DFT results

## the reaction AlCpCl* → AlCl* + (Cp)* on Al/Cu-terminated θ-CuAl2(101)
harmonic transition-state theory on rev-vdW-DF2 results
remark: this method missed its lab check on barriers
log₁₀ of the forward rate constant k_f (s⁻¹) at 200 °C: 8.8
log₁₀ of the forward rate constant k_f (s⁻¹) at 300 °C: 9.4
log₁₀ of the forward rate constant k_f (s⁻¹) at 400 °C: 9.9
log10 k_b (s⁻¹ per site, unit coverages) at 300 °C: 10.2

## the reaction MoO2I2* → MoO2I* + I* on Mo(321) precovered with 7.2 CH3 per nm², 1.11 nm² cell
harmonic transition-state theory on r2SCAN+rVV10//rev-vdW-DF2 results
remark: the same calculation in rev-vdW-DF2 missed its lab check on clean surfaces' barriers; the layer rearranges into a higher form than its reference, and a lower one may exist; the search may have missed a lower arrangement of the layer; no saddle, and the path may rise further; may be too fast, as any rise to the separated fragments isn't counted
log₁₀ of the forward rate constant k_f (s⁻¹) at 200 °C: 6.0
log₁₀ of the forward rate constant k_f (s⁻¹) at 300 °C: 7.1
log₁₀ of the forward rate constant k_f (s⁻¹) at 400 °C: 7.9
log₁₀ of the reaction probability per gas-surface collision at 300 °C, without blocking by the layer: 0.0

## Rh(CH2CHCH2)3(a) → Rh(CH2CHCH2)2(CH2CHCH)(a) + H(a) on the Rh(211) surface with a preadsorbed hydrogen density of 11.2 atoms/nm², 1.78 nm² cell
harmonic transition-state theory on rev-vdW-DF2 results
remark: this method missed its lab check on clean surfaces' barriers; only an estimate, as no saddle converged; may be too fast, as any rise to the separated fragments isn't counted
log₁₀ of the forward rate constant k_f (s⁻¹) at 200 °C: 12.4
log₁₀ of the forward rate constant k_f (s⁻¹) at 300 °C: 12.6
log₁₀ of the forward rate constant k_f (s⁻¹) at 400 °C: 12.8

## reaction Co(cyclo[CCHCHCHCH])(Cp)* → Co(Cp)* + cyclo[CCHCHCHCH]* on Al/Co-terminated CoAl(110)
harmonic transition-state theory on RPBE//rev-vdW-DF2 results
remark: may include the slab's own magnetism; an adsorbate's ring lies on the surface, and has nearly left its metal; the program warned about an electronic state
log₁₀ of the forward rate constant k_f (s⁻¹) at 200 °C: 3.2
log₁₀ of the forward rate constant k_f (s⁻¹) at 300 °C: 5.0
log₁₀ of the forward rate constant k_f (s⁻¹) at 400 °C: 6.2

## the reaction CH3CH2OH* → CH3CHOH* + H* on Ru(0001) precovered with 1.9 (MeCp) per nm², 1.59 nm² cell
harmonic transition-state theory on r2SCAN+rVV10//rev-vdW-DF2 results
remark: the same calculation in rev-vdW-DF2 missed its lab check on clean surfaces' barriers
log₁₀ of the forward rate constant k_f (s⁻¹) at 200 °C: 4.7
log₁₀ of the forward rate constant k_f (s⁻¹) at 300 °C: 6.2
log₁₀ of the forward rate constant k_f (s⁻¹) at 400 °C: 7.2
log10 k_b (s⁻¹ per site, unit coverages) at 300 °C: 3.0

## reaction Ir(C2H4)2(acac)* → Ir(CH3C(O)CC(CH3)O)(C2H4)2* + H* on Ir(211) precovered with 2.2 B per nm², 1.82 nm² cell, acac: acetylacetonate
harmonic transition-state theory on r2SCAN+rVV10//rev-vdW-DF2 results
remark: the same calculation in rev-vdW-DF2 missed its lab check on clean surfaces' barriers; it may split as it lands; may be too fast, as any rise to the separated fragments isn't counted
log₁₀ of the forward rate constant k_f (s⁻¹) at 200 °C: 8.8
log₁₀ of the forward rate constant k_f (s⁻¹) at 300 °C: 9.5
log₁₀ of the forward rate constant k_f (s⁻¹) at 400 °C: 10.0

## reaction Ru(C6H6)(chd)* → Ru(C6H6)* + chd* on Al/Ru-terminated RuAl(110), chd: 1,3-cyclohexadiene
harmonic transition-state theory on RPBE//rev-vdW-DF2 results
remark: the path may rise further; only an estimate, as no saddle converged; the reactant is unbound in this method, so this means little
log₁₀ of the forward rate constant k_f (s⁻¹) at 200 °C: -6.0
log₁₀ of the forward rate constant k_f (s⁻¹) at 300 °C: -2.8
log₁₀ of the forward rate constant k_f (s⁻¹) at 400 °C: -0.5

## surface reaction H2O* + Br* → HBr* + OH* on an Mo/Si-terminated tetragonal MoSi2(110) slab
harmonic transition-state theory on r2SCAN+rVV10//rev-vdW-DF2 results
remark: the same calculation in rev-vdW-DF2 missed its lab check on barriers
log10 of the forward rate coefficient in s⁻¹ per surface site at 200 °C, for unit coverages of the reactants: 3.3
log10 of the forward rate coefficient in s⁻¹ per surface site at 300 °C, for unit coverages of the reactants: 4.8
log10 of the forward rate coefficient in s⁻¹ per surface site at 400 °C, for unit coverages of the reactants: 5.8
log10 k_b (s⁻¹ per site, unit coverages) at 300 °C: 12.8

## surface reaction Ni(CH2CHCH2)2(ads) → Ni(CH2CHCH2)(CH2CHCH)(ads) + H(ads) on Al/Ni-terminated NiAl(110) initially covered with CH3CH(CH2)CH3 at 2.1 per nm², 0.94 nm² cell
harmonic transition-state theory on RPBE//rev-vdW-DF2 results
remark: may be too fast, as any rise to the separated fragments isn't counted; the reactant is unbound in this method, so this means little
log₁₀ of the forward rate constant k_f (s⁻¹) at 200 °C: 11.7
log₁₀ of the forward rate constant k_f (s⁻¹) at 300 °C: 12.0
log₁₀ of the forward rate constant k_f (s⁻¹) at 400 °C: 12.2

## TiF4* + SiI3* → TiF3* + SiFI3* on Si/Ti-terminated C54-phase TiSi2(131), indexed in the a < b < c setting
harmonic transition-state theory on RPBE//rev-vdW-DF2 results
remark: only an estimate, as no saddle converged
log10 of the forward rate coefficient in s⁻¹ per surface site at 200 °C, for unit coverages of the reactants: -6.4
log10 of the forward rate coefficient in s⁻¹ per surface site at 300 °C, for unit coverages of the reactants: -3.1
log10 of the forward rate coefficient in s⁻¹ per surface site at 400 °C, for unit coverages of the reactants: -0.8

## SiH3OCH(CH3)2* → CH3CH(CH3)O* + SiH3* on Si/Ti-terminated Ti5Si3(0001)
harmonic transition-state theory on RPBE//rev-vdW-DF2 results
remark: the program warned about an electronic state; the barrier may be too low, as DFT didn't follow the whole path; it probably has a faster way to split
log₁₀ of the forward rate constant k_f (s⁻¹) at 200 °C: 10.4
log₁₀ of the forward rate constant k_f (s⁻¹) at 300 °C: 10.9
log₁₀ of the forward rate constant k_f (s⁻¹) at 400 °C: 11.3
log10 k_b (s⁻¹ per site, unit coverages) at 300 °C: 2.3
base-10 logarithm of the reactive sticking coefficient at 300 °C: 0.0

## CoCl2* dissociation to CoCl* and Cl* on the Co/Si-terminated CoSi(100) surface at a preadsorbed Co coverage of 20.5 nm⁻², 1.17 nm² cell
harmonic transition-state theory on r2SCAN+rVV10//rev-vdW-DF2 results
remark: the same calculation in rev-vdW-DF2 missed its lab check on clean surfaces' barriers; the energy of spin polarization is rev-vdW-DF2's; it may split as it lands; the slab's lower magnetic state isn't used; may be off by tenths of an eV, from the treatment of spin
log₁₀ of the forward rate constant k_f (s⁻¹) at 200 °C: 12.1
log₁₀ of the forward rate constant k_f (s⁻¹) at 300 °C: 12.2
log₁₀ of the forward rate constant k_f (s⁻¹) at 400 °C: 12.3